crystal & system & method & remark & shift of the electron barrier (positive if the effective work function rises) [eV] \\
\hline
extra O atom at an interstitial site in a stack of amorphous HfO2 between TiN(001) electrodes & d = 1.7 Å from the electrode's outermost plane, interface 1, 8.6×10¹³ cm^-2 & LAK & one site in one model; the defect moves or rebonds away from this site; includes a wider rearrangement of the stack; only its sign was checked against measurements & 0.27 \\
interstitial N in a stack of orthorhombic Hf0.5Zr0.5O2 between TiN(111) electrodes & 1.4 Å from the electrode's outer plane at interface 1, 6.3×10¹³ per cm² & r2SCAN & one site in one model; the oxide holds a little charge at the Fermi level; only its sign was checked against measurements & -0.01 \\
Si-for-Hf substitution in the TaN(001)/a-HfO2/TaN(001) stack (excess O: 4.8 nm⁻²) & 3.0 Å from the outermost atomic plane of the electrode at interface 1, coordinated by 1 N and 6 O, 8.0×10¹³ cm⁻² & r2SCAN & one site in one model; includes a wider rearrangement of the stack; another form of the defect shifts it differently; only its sign was checked against measurements & -0.11 \\
interstitial hydrogen in a stack of amorphous Al2O3 sandwiched between Mo(110) electrodes & in the electrode, 2.7 Å from interface 1, 8.9×10¹³ cm⁻² & LAK & one site in one model; only its sign was checked against measurements & 0.03 \\
Cl on C's site in a stack of monoclinic HfO2(001) between Ti3AlC(001) electrodes & electrode site coordinated to 6 Ti, 0.8 Å in from interface 1, density per area 7.5×10¹³ cm⁻² & HSE06 & one site in one model; the defect moves or rebonds away from this site; includes a wider rearrangement of the stack; the oxide holds a little charge at the Fermi level; run without spin; only its sign was checked against measurements & 0.01 \\
Si_Hf in the W(110)/a-HfO2/W(110) stack with 6.2 excess O per nm² & in the a-HfO2 dielectric, 3.2 Å from the terminating plane of the electrode at interface 1, first shell of 7 O, density per area 8.8×10¹³ cm⁻² & PBEsol & one site in one model; includes a wider rearrangement of the stack; only its sign was checked against measurements & 0.03 \\
an O vacancy in a stack of monoclinic ZrO2(010) between TiN(001) electrodes & 2.0 Å from the electrode's outer plane at interface 2, at a site bonded to 1 Ti + 2 Zr, 9.2×10¹³ per cm² & HSE06 & one site in one model; includes a wider rearrangement of the stack; only its sign was checked against measurements & 0.13 \\